DFT results

a-Ni-W-N-Mo (22 at.% W, 17 at.% N and 5 at.% Mo, balance Ni)
functional: r²SCAN
remark: a learned potential made the glass
mass per unit volume: 11.55 g/cm3
mean coordination number (MCN): 10.5
bond length averaged over all bonds: 2.510 Å
formation energy: 0.0737 eV atom⁻¹

a-Te-As-Se (37 at.% As and 23 at.% Se, balance Te)
functional: r2SCAN with HSE06's shift
remark: a learned potential made the glass
optical constant n at 1550 nm: 3.782

amorphous aluminum hafnium zirconium silicon oxide (Hf/(Al+Hf+Zr+Si) = 0.26, Zr/(Al+Hf+Zr+Si) = 0.21, Si/(Al+Hf+Zr+Si) = 0.16)
functional: r2SCAN+rVV10
remark: a learned potential made the glass
mass per unit volume: 5.416 g/cm3
Young's modulus: 136 GPa
mean coordination of the cations: 5.33
bond length averaged over all bonds: 1.960 Å
formation energy: -3.39 eV atom⁻¹

a-Ge-Se-Te-Si (32.8 at.% Se, 16.2 at.% Te and 11 at.% Si, balance Ge)
functional: r2SCAN+D3
remark: a learned potential made the glass
formation energy: -0.0808 eV atom⁻¹

amorphous silicon calcium oxide (Si0.78Ca0.22O1.78)
functional: r2SCAN with HSE06's shift
remark: a learned potential made the glass
theoretical Tauc gap: 6.90 eV
optical constant n at 633 nm: 1.542

amorphous Ta68Ti22Sc10 oxide
functional: r2SCAN with HSE06's shift
remark: a learned potential made the glass
theoretical Tauc gap: 4.36 eV
optical constant n at 633 nm: 2.173

amorphous Fe46Co35Hf10Zr9
functional: r²SCAN
remark: a learned potential made the glass
mass per unit volume: 8.947 g/cm3
mean coordination number (MCN): 12.5
bond length averaged over all bonds: 2.671 Å
formation energy: -0.0179 eV atom⁻¹

amorphous hafnium tantalum lanthanum oxide (Hf0.88Ta0.07La0.05O2.01)
functional: r²SCAN
remark: a learned potential made the glass
εs: 18.8

a-Si0.674N0.326:H (5 at.% H, 2.608 g/cc)
functional: r2SCAN+rVV10
remark: a learned potential made the glass
Young's modulus: 157 GPa
mean coordination number (MCN): 3.68
bond length averaged over all bonds: 2.028 Å
formation energy: -0.398 eV atom⁻¹
pressure P: 0.54 GPa

a-Se-Si-Ge (35 at.% Si and 5 at.% Ge, balance Se)
functional: r2SCAN with HSE06's shift
remark: a learned potential made the glass
optical constant n at 1550 nm: 2.262

amorphous hafnium zinc tantalum oxide (Zn/(Hf+Zn+Ta) = 0.37, Ta/(Hf+Zn+Ta) = 0.26)
functional: r2SCAN with HSE06's shift
remark: a learned potential made the glass
theoretical Tauc gap: 4.78 eV
optical constant n at 633 nm: 2.083

amorphous boron zinc titanium oxide (Zn/(B+Zn+Ti) = 0.39, Ti/(B+Zn+Ti) = 0.11)
functional: r²SCAN
remark: a learned potential made the glass
εs: 9.36

amorphous Hf46Al44La5Si5 oxynitride with 5% N
functional: r2SCAN with HSE06's shift
remark: a learned potential made the glass
theoretical Tauc gap: 5.35 eV
optical constant n at 633 nm: 1.939

a-Te-Ge-Sb (34 at.% Ge and 15 at.% Sb, balance Te)
functional: r2SCAN with HSE06's shift
remark: a learned potential made the glass
optical constant n at 1550 nm: 5.110

Fe-Co-Nb amorphous alloy (18 at.% Co and 11 at.% Nb, balance Fe)
functional: r²SCAN
remark: a learned potential made the glass
mass per unit volume: 8.028 g/cm3
mean coordination number (MCN): 12.7
bond length averaged over all bonds: 2.628 Å
formation energy: 0.111 eV atom⁻¹

amorphous Ge30Sb22Te34.6S13.4
functional: HSE
remark: a learned potential made the glass
theoretical bandgap without tail states: 1.34 eV